Computed values

tetragonal Mg4 O5 V1 (I4/m, #87) / r2SCAN+U / elastic shear modulus: 129 GPa / Young modulus: 309 GPa
tetragonal B1 Cu1 O2 (I-4m2, #119) / DFT (r2SCAN) / elastic shear modulus: 85 GPa / Young modulus: 225 GPa
orthorhombic Pt1 W1 (Pmma, #51) / r2SCAN+rVV10 / elastic shear modulus: 165 GPa / Young modulus: 426 GPa
orthorhombic Ba1 Sn1 Te4 Tl2 (Pnma, #62) / r2SCAN+rVV10 / elastic shear modulus: 8 GPa / Young modulus: 21 GPa
tetragonal N1 Sc2 Zn1 (P4/nmm, #129) / DFT (r2SCAN) / elastic shear modulus: 73 GPa / Young modulus: 180 GPa
tetragonal Bi7 In3 Mg2 Ta3 (P4/nmm, #129) / DFT (r2SCAN) / elastic shear modulus: 11 GPa / Young modulus: 29 GPa
rhombohedral Ge1 S1 Sn1 Te1 (R3m, #160) / r2SCAN+rVV10 / elastic shear modulus: 24 GPa / Young modulus: 59 GPa
trigonal Bi6 La1 Se2 (P-3m1, #164) / r2SCAN+rVV10 / elastic shear modulus: 8 GPa / Young modulus: 23 GPa
tetragonal Ir2 Sb2 Sr1 (P4/nmm, #129) / DFT (r2SCAN) / elastic shear modulus: 23 GPa / Young modulus: 66 GPa
monoclinic Ir1 La1 Nd1 O6 Rh1 (P21, #4) / DFT (r2SCAN) / elastic shear modulus: 62 GPa / Young modulus: 168 GPa
HfGe (Pnma) / DFT (r2SCAN) / elastic shear modulus: 72.5 GPa / Young modulus: 185 GPa
trigonal Ge1 O6 Pb2 (P321, #150) / DFT (r2SCAN) / elastic shear modulus: 68 GPa / Young modulus: 178 GPa
monoclinic F3 Fe1 O1 Zn1 (P21/m, #11) / r2SCAN+U / elastic shear modulus: 28 GPa / Young modulus: 70 GPa
cubic Na2 S3 Sn2 (I213, #199) / DFT (r2SCAN) / elastic shear modulus: 9 GPa / Young modulus: 23 GPa
cubic Ge1 Ni1 S1 (P213, #198) / r2SCAN+rVV10 / elastic shear modulus: 89 GPa / Young modulus: 217 GPa
tetragonal Bi2 In1 O6 (P42/mnm, #136) / r2SCAN+rVV10 / elastic shear modulus: 58 GPa / Young modulus: 156 GPa